Cd3BeTe4 (I-42m) (temperature: 300, mass of: Cd, mass: 300.0) was studied in Boltzmann equation in r2SCAN, with Cd's mass set to 300, where its r2SCAN Boltzmann-transport lattice thermal conductivity κ_lat at 300 K, averaged over x, y and z, with the mass of one element artificially changed equals 2.72 W/m·K, its largest principal value of the r2SCAN BTE lattice thermal conductivity tensor at 300 K with the mass of one element artificially altered equals 2.84 W/m·K, its lowest directional κ_L at 300 K (r2SCAN, phonon BTE, mass of one element altered) equals 2.49 W/m·K, its ratio of κ_ph along the most conductive direction to that along the least conductive at 300 K with one element assigned a different mass (Boltzmann transport, r²SCAN meta-GGA) equals 1.14, its orientationally averaged lattice thermal conductivity κ_l at 300 K with monoisotopic elements and mass substitution on one species (Peierls–Boltzmann equation, r2SCAN) equals 2.78 W/m·K and its r²SCAN BTE mode-averaged phonon linewidth normalized by frequency at 300 K with mass substitution on one element equals 1.48 %.
Within r2SCAN, ThW2SiC (#63) is found to have an incompressibility of 210 GPa.
Within r2SCAN, a (111) slab of yttrium germanide (Y5Ge6) (#65) is found to have a specific surface energy of 0.89 J/m².
hafnium gallium carbide (Hf4GaC2) (#63) was studied in r2SCAN, where its ξ_0 (clean limit) equals 1457 nm, its defect-free London length λ_L with the r2SCAN functional equals 63 nm, its r2SCAN-calculated λ × mean-squared phonon energy equals 487 meV² and its r2SCAN logarithmically averaged phonon energy ħω_log equals 22.0 meV.